First-principles data

HSE06 run on TiTaRe2 (space group Pmmm) finished: D(E) averaged from about 0.2 eV below to about 0.2 eV above E_F = 0.397 states/eV per atom, average electron speed at the Fermi level = 6.816 10⁵ m/s, modulus of rigidity (Hill average) = 119.7 GPa, Young's modulus (Voigt–Reuss–Hill average) = 313.9 GPa, Poisson's ratio (Voigt–Reuss–Hill average) = 0.312, isotropic aggregate V_P = 5.211 km s⁻¹
mBEEF run on Pd3In (space group Pm-3m) finished: D(E) averaged from about 0.2 eV below to about 0.2 eV above E_F = 0.782 states/eV per atom, average electron speed at the Fermi level = 3.724 10⁵ m/s